Computed values

BaIrO₂ (Cmcm); DFT-r2SCAN; distance from O to its farthest first-shell neighbor 2.029 Å